Simulation summary

β-Si3N4(0001) with 6.0 NH2 and 6.0 NH per nm², reaction Ga-N-H* + BCl3 → Ga-N-BCl2* + HCl (next cycle's ligand exchange; following N-H* + GaMe3 → N-GaMe2* + CH4 and then N-GaMe2* + NH3 → N-GaMe(NH2)* + CH4 and then N-GaMe(NH2)* + NH3 → N-Ga(NH2)2* + CH4; the grafted Ga is bonded to one N and one NH2 of the surface), 1.50 nm² cell
functional: r2SCAN+rVV10
TS bond length of the new B-N bond: 1.41 Å
TS bond length of the scissile N-H bond: 2.00 Å
TS bond length of the scissile B-Cl bond: 2.51 Å